Within rev-vdW-DF2, Sc2Ge2Te5 (P-3m1) is found to have a bulk elastic modulus of 35 GPa.